amorphous In-Ga-Zn-O (In:Ga:Zn = 1:3:2), Ga atom (bonded to 4 O; 3.32 Å from the defect) at an O vacancy holding one H (charge +1; as H on metal; the missing O was bonded to 2 Ga and 1 Zn; nearest metals Ga at 1.7 Å, Zn at 1.9 Å, Ga at 2.1 Å, Ga at 2.9 Å and In at 3.5 Å)
functional: LAK on r2SCAN geometries
remark: such values missed their lab check; a learned potential made the glass
⁷¹Ga C_Q: 16.9 MHz

adsorbate-free W(110) against non-crystalline Si₃N₄ with 4.3 NH₂ and 4.3 NH per square nanometre, initial uptake of MoCl5 after the inhibitor C6H6 (100 Pa; a layer with a one-molecule gap in each cell wherever it stays), precursor partial pressure 10 Pa
functional: transition-state theory on rev-vdW-DF2//r2SCAN+rVV10 (no better than guessing on published processes)
remark: this method missed its lab check on sticking probabilities; first steps on ideal surfaces, not a film's selectivity; one patch of a glass that a learned potential made; the limits are for a further step that takes 1 s or no time; the slab has a lower form; this approach missed its lab check on selectivity; uptake on Si3N4 may be too high; uptake on W(110) may be too high
lower limit of log10 r_uptake(W(110)) − log10 r_uptake(Si₃N₄) at 550 °C: 0.4
upper bound of log_10(r_W(110)/r_Si₃N₄), r = uptake rate, at 550 °C: 1.4